Calculated properties

[r2SCAN+rVV10] a-ScHfZrON (13.6 at.% Sc, 12.9 at.% Hf, 10.3 at.% Zr, 55.6 at.% O and 7.6 at.% N) (remark: a learned potential made the glass): optical relative permittivity ε_opt = 4.86, ε(0) = 23.0
[r2SCAN+rVV10] amorphous hafnium aluminum scandium oxide (Al/(Hf+Al+Sc) = 0.33, Sc/(Hf+Al+Sc) = 0.3) (remark: a learned potential made the glass): optical relative permittivity ε_opt = 3.91, ε(0) = 16.1
[r2SCAN+rVV10] a-SiBON (24.7 at.% Si, 12.2 at.% B, 54.3 at.% O and 8.8 at.% N) (remark: a learned potential made the glass): optical relative permittivity ε_opt = 2.34, ε(0) = 4.16
[r2SCAN+rVV10] an amorphous solid of 22.0% Ga, 24.0% Sn, 54.0% Te by atoms (remark: a learned potential made the glass): optical relative permittivity ε_opt = 15.9, ε(0) = 32.4
[r2SCAN+rVV10] amorphous indium germanium tungsten oxide (Ge/(In+Ge+W) = 0.29, W/(In+Ge+W) = 0.2) (remark: a learned potential made the glass): optical relative permittivity ε_opt = 3.93, ε(0) = 14.5
[r2SCAN+rVV10] amorphous Si33Ge32Te35 (remark: a learned potential made the glass): optical relative permittivity ε_opt = 15.6, ε(0) = 22.4
[r2SCAN+rVV10] a-IGTO (In:Ga:Sn = 47:30:23) (remark: a learned potential made the glass): optical relative permittivity ε_opt = 4.22, ε(0) = 15.0
[r2SCAN+rVV10] amorphous Zn50Ge26Si24 oxide (remark: a learned potential made the glass): optical relative permittivity ε_opt = 3.15, ε(0) = 9.20
[r2SCAN+rVV10] amorphous hafnium silicon oxide (Hf₀.₆₄Si₀.₃₆O₂) (remark: a learned potential made the glass): optical relative permittivity ε_opt = 3.53, ε(0) = 13.0
[r2SCAN+rVV10] amorphous Ti60Zr40 oxide (remark: a learned potential made the glass): optical relative permittivity ε_opt = 5.25, ε(0) = 27.5
[r2SCAN+rVV10] a-SiMgON (29.6 at.% Si, 11.5 at.% Mg, 35.3 at.% O and 23.6 at.% N) (remark: a learned potential made the glass): optical relative permittivity ε_opt = 3.08, ε(0) = 8.03
[r2SCAN+rVV10] amorphous silicon aluminum hafnium oxide (Al/(Si+Al+Hf) = 0.33, Hf/(Si+Al+Hf) = 0.29) (remark: a learned potential made the glass): optical relative permittivity ε_opt = 2.95, ε(0) = 8.86
[r2SCAN+rVV10] amorphous hafnium scandium oxide (Sc/(Hf+Sc) = 0.35) (remark: a learned potential made the glass): optical relative permittivity ε_opt = 4.30, ε(0) = 19.2
[r2SCAN+rVV10] amorphous niobium titanium silicon tellurium oxide (Ti/(Nb+Ti+Si+Te) = 0.2, Te/(Nb+Ti+Si+Te) = 0.11, Si/(Nb+Ti+Si+Te) = 0.07) (remark: a learned potential made the glass): optical relative permittivity ε_opt = 4.65, ε(0) = 24.2
[r2SCAN+rVV10] amorphous Si90Zr10 oxynitride with 42% N (remark: a learned potential made the glass): optical relative permittivity ε_opt = 3.29, ε(0) = 7.21
[r2SCAN+rVV10] amorphous tantalum silicon titanium hafnium oxide (Si/(Ta+Si+Ti+Hf) = 0.19, Ti/(Ta+Si+Ti+Hf) = 0.16, Hf/(Ta+Si+Ti+Hf) = 0.07) (remark: a learned potential made the glass): optical relative permittivity ε_opt = 3.97, ε(0) = 16.0
[r2SCAN+rVV10] amorphous tantalum germanium titanium oxide (Ge/(Ta+Ge+Ti) = 0.26, Ti/(Ta+Ge+Ti) = 0.22) (remark: a learned potential made the glass): optical relative permittivity ε_opt = 4.15, ε(0) = 17.1
[r2SCAN+rVV10] amorphous tantalum niobium oxide (Ta₀.₅₉Nb₀.₄₁O₂.₅) (remark: a learned potential made the glass): optical relative permittivity ε_opt = 4.27, ε(0) = 23.0
[r2SCAN+rVV10] a-HfSiZrON (21.8 at.% Hf, 8.6 at.% Si, 5.4 at.% Zr, 49.4 at.% O and 14.8 at.% N) (remark: a learned potential made the glass): optical relative permittivity ε_opt = 4.52, ε(0) = 18.9
[r2SCAN+rVV10] a-Ge-Te-Si-Se (30 at.% Te, 22 at.% Si and 17 at.% Se, balance Ge) (remark: a learned potential made the glass): optical relative permittivity ε_opt = 11.5, ε(0) = 16.1
[r2SCAN+rVV10] a-B-C-N (33 at.% C and 12 at.% N, balance B, 3.109 g/cc) (remark: a learned potential made the glass; the glass is under strong stress): optical relative permittivity ε_opt = 12.4, ε(0) = 18.1
[r2SCAN+rVV10] a-ITO (In:Sn = 55:45) (remark: a learned potential made the glass): optical relative permittivity ε_opt = 4.35, ε(0) = 16.3
[r2SCAN+rVV10] amorphous aluminum tantalum hafnium silicon oxide (Ta/(Al+Ta+Hf+Si) = 0.27, Hf/(Al+Ta+Hf+Si) = 0.25, Si/(Al+Ta+Hf+Si) = 0.19) (remark: a learned potential made the glass): optical relative permittivity ε_opt = 3.49, ε(0) = 12.0
[r2SCAN+rVV10] amorphous tantalum silicon hafnium oxide (Si/(Ta+Si+Hf) = 0.34, Hf/(Ta+Si+Hf) = 0.15) (remark: a learned potential made the glass): optical relative permittivity ε_opt = 3.44, ε(0) = 12.6